First-principles data

Q: What does rev-vdW-DF2 on r2SCAN+rVV10 geometries give for one N2 molecule in LaAlO3 glass (remark: not checked against measurements; a learned potential made the glass; in some cells a lower path may be missing, or the gas only turns or shifts at the saddle, or one of the path's saddles is unconfirmed, so the barrier may be too low, or what the saddle joins is unconfirmed, or the barrier is only a lower bound for its path, or counted from a lower form of the glass, or the top is approximate, as no saddle converged)?
A: The diffusion energy barrier ΔE_diff (top of the easiest pathway through the glass, with the lowest-energy site as zero), median value for 5 cells is 2.12 eV.

Q: What does r2SCAN on r2SCAN+rVV10 geometries give for one Kr atom in La2Si2O7 glass (at the bottleneck of one simulation cell, centered 1.98 Å from the nearest atom of the unperturbed glass, shortest guest–host contact Kr···O 2.78 Å) (remark: not checked against measurements; a learned potential made the glass; bonds of the glass change; the gas only turns or shifts at the saddle; a lower path may be missing; counted from a lower form of the glass)?
A: The bottleneck energy of the easiest diffusion path through the glass, relative to the most stable site is 3.01 eV.

Task: estimate the rev-vdW-DF2 on r2SCAN+rVV10 geometries result for one Ar atom in Ta3N5 glass (at one cell's bottleneck, in a ring of 5 Ta and 5 N atoms, centred 1.78 Å from the nearest atom of the undisturbed glass, closest contact Ar to N 2.44 Å) (remark: not checked against measurements; a learned potential made the glass; bonds of the glass change; a lower path may be missing; counted from a lower form of the glass).
Answer: bottleneck energy of the easiest diffusion path through the glass, relative to the most stable site 3.92 eV

Q: What does rev-vdW-DF2 on r2SCAN+rVV10 geometries give for one H2O molecule in Nb2O5 glass (at the bottleneck of one simulation cell, centered 1.68 Å from the nearest atom of the unperturbed glass, shortest guest–host contact H···O 1.69 Å) (remark: not checked against measurements; a learned potential made the glass; bonds of the glass change; for the intact gas, which may also react with the glass; what the saddle joins is unconfirmed; the barrier is only a lower bound for its path; one of the path's saddles is unconfirmed, so the barrier may be too low; a lower path may be missing; counted from a lower form of the glass)?
A: The bottleneck energy of the easiest diffusion path through the glass, relative to the most stable site is 1.74 eV.